Calculated properties

Al3Cu (Pm-3m, no. 221) was studied in r²SCAN, where its density of states within about 0.4 eV of the Fermi level equals 0.347 states/eV per atom, its shear modulus (Hill average) equals 44.95 GPa, its Young's modulus (Hill average) equals 118.1 GPa, its energy of mixing from Al and Cu in the Fm-3m structure equals -32.84 meV/atom, its Poisson's ratio (Hill average) equals 0.314 and its longitudinal speed of sound in a polycrystal equals 6.370 km/s.
Sulfur-site phosphorus (site 6 of 7) in NbMo3S7Se (P3m1, no. 156) (site fraction 1/21) was studied in LDA, where its density of states within about 0.4 eV of the Fermi level equals 0.216 states/eV per atom.
Within PBEsol, Ti2WMoSi4 (Pmm2, no. 25) is found to have a density of states within about 0.4 eV of the Fermi level of 0.458 states/eV per atom.
Within PBEsol, tantalum-site tin in TaGeSi (P3212, no. 153) (site fraction 1/9) is found to have a density of states within about 0.4 eV of the Fermi level of 0.355 states/eV per atom.
Within LDA, ZrTiSn3Se10 (Cm, no. 8) is found to have a density of states within about 0.4 eV of the Fermi level of 0.283 states/eV per atom.
W2MoCrN4 (P-3m1, no. 164) was studied in PBEsol (remark: doubtful), where its density of states within about 0.4 eV of the Fermi level equals 0.507 states/eV per atom.
Ti5V3Si8 (Cmmm, no. 65) was studied in PBEsol, where its density of states within about 0.4 eV of the Fermi level equals 0.670 states/eV per atom.
Within PBEsol, niobium-site rhenium in C11b NbSi2 (site fraction 1/9) is found to have a density of states within about 0.4 eV of the Fermi level of 0.300 states/eV per atom.
A neutral vacancy on the palladium sublattice in Ti2IrPdSi4 (Pm, no. 6) (32-atom simulation cell) was studied in PBE, where its density of states within about 0.4 eV of the Fermi level equals 0.530 states/eV per atom.
Carbon-site boron (site 2 of 3) in Hf2Ti2C3N (R3m, no. 160) (16.7% B doping) was studied in PBEsol, where its density of states within about 0.4 eV of the Fermi level equals 0.220 states/eV per atom.
Within optB88-vdW, SnPtS2Te2 (P2/m, no. 10) is found to have a density of states within about 0.4 eV of the Fermi level of 0.231 states/eV per atom, a shear modulus (Hill average) of 18.72 GPa, a Young's modulus (Hill average) of 47.27 GPa and a Poisson's ratio (Hill average) of 0.263.
CoNiSi4 (P4/mmm, no. 123) was studied in AM05, where its density of states within about 0.4 eV of the Fermi level equals 0.200 states/eV per atom.
Within LDA, selenium-site antimony in HfSeTe (P3m1, no. 156) (site fraction 1/9) is found to have a density of states within about 0.4 eV of the Fermi level of 0.288 states/eV per atom.
Within LDA, selenium-site nitrogen in NbWS2Se2 (P-6m2, no. 187) (25% N doping) is found to have a density of states within about 0.4 eV of the Fermi level of 0.260 states/eV per atom.
Sr2HfRuO6 (I4/m, no. 87) was studied in r²SCAN, where its density of states within about 0.4 eV of the Fermi level equals 0.231 states/eV per atom, its spin polarisation near the Fermi level equals -99.05 % and its largest spin moment on one atom equals 1.441 μB.
A neutral Sr vacancy in SrAl4 (I4/mmm) (45-atom cell) was studied in TPSS, where its density of states within about 0.4 eV of the Fermi level equals 0.297 states/eV per atom.
HfZr3NbC3N2 (Imm2, no. 44) was studied in r²SCAN, where its density of states within about 0.4 eV of the Fermi level equals 0.263 states/eV per atom and its energy of mixing from Hf4NbC3N2 and Zr4NbC3N2 in the Imm2 structure equals 1.399 meV/atom.
Niobium-site scandium (site 1 of 2) in Nb3W3C5 (Cm, no. 8) (16.7% Sc doping) was studied in r²SCAN, where its density of states within about 0.4 eV of the Fermi level equals 0.342 states/eV per atom.
Within LDA, ScNbS2Se2 (P3m1, no. 156) is found to have a density of states within about 0.4 eV of the Fermi level of 0.698 states/eV per atom.
PdTeSe (P3m1, no. 156) was studied in PBEsol, where its density of states within about 0.4 eV of the Fermi level equals 0.419 states/eV per atom.
rock-salt HfC was studied in optB88-vdW, where its density of states within about 0.4 eV of the Fermi level equals 0.143 states/eV per atom.
Within LDA (VWN), CoRuCu2Al8 (I4/mmm, no. 139) is found to have a density of states within about 0.4 eV of the Fermi level of 0.506 states/eV per atom.
Ni8GeSi7 (Pm) was studied in r²SCAN, where its density of states within about 0.4 eV of the Fermi level equals 0.263 states/eV per atom.
Ca3La3Pb2 (R-3m) was studied in PBEsol, where its density of states within about 0.4 eV of the Fermi level equals 0.863 states/eV per atom, its shear modulus (Hill average) equals 24.41 GPa, its Young's modulus (Hill average) equals 59.75 GPa, its elastic constant C11 equals 76.27 GPa, its elastic constant C12 equals 24.27 GPa and its elastic constant C13 equals 13.29 GPa.